* zinc-blende AlAs (F-43m), interstitial W: r²SCAN distance from the W atom to its nearest neighbour, Al (charge +3) 2.66 Å, distance from the W atom to its nearest neighbour, Al (charge +2) 2.56 Å, distance from the W atom to its nearest neighbour, Al (charge +1) 2.53 Å, distance from the W atom to its nearest neighbour, Al (charge 0) 2.52 Å